Calculated properties

Compound & Symmetry & System & Functional & Result \\
\hline
brookite TiO$_{2}$ & Pbca, #61 & +3% biaxial strain in the (100) plane, other dimensions held & SevenNet-0 (machine-learned potential) & minimum optical phonon frequency ω$_{min}$ at the Γ point (imaginary modes negative) 64.29 cm⁻¹ \\
YAlN2 & P3m1 & - & SevenNet-l3i5+D3(BJ) (machine-learned potential) & minimum optical phonon frequency ω$_{min}$ at the Γ point (imaginary modes negative) 162.7 cm⁻¹ \\
Hf$_{2}$GeO$_{6}$ & P$\bar{3}$m1, #164 & - & GGA-PBEsol & minimum optical phonon frequency ω$_{min}$ at the Γ point (imaginary modes negative) 55.07 cm⁻¹ \\
SbScSe2Te & R3m & - & PBE+D3(BJ) & minimum optical phonon frequency ω$_{min}$ at the Γ point (imaginary modes negative) 51.83 cm⁻¹ \\
Ni3Pd & Fm-3m & - & GGA-PBE & minimum optical phonon frequency ω$_{min}$ at the Γ point (imaginary modes negative) 164.3 cm⁻¹ \\
HfSn$_{3}$O$_{6}$ & P4/mmm, #123 & - & SevenNet-0 (machine-learned potential) & minimum optical phonon frequency ω$_{min}$ at the Γ point (imaginary modes negative) -176.8 cm⁻¹ \\
ordered Mg$_{0.5}$Zn$_{0.5}$O & P3m1, #156 & - & GGA-PBEsol & minimum optical phonon frequency ω$_{min}$ at the Γ point (imaginary modes negative) 65.06 cm⁻¹; one-third of the trace of the high-frequency dielectric tensor 3.821; n$_{avg}$ (long-wavelength limit, mean over directions) 1.955 \\
MoSSe & P$\bar{6}$m2, #187 & +1.5% biaxial strain in the (0001) plane & LDA & minimum optical phonon frequency ω$_{min}$ at the Γ point (imaginary modes negative) 31.33 cm⁻¹ \\